Simulation summary

Task: estimate the ωB97X-D3(BJ) result for the gas-phase oxidative addition Rh(C2H4)Cp + Cl2 → Rh(C2H4)CpCl2.
Answer: Hirshfeld charge on the Rh in the product 0.42 e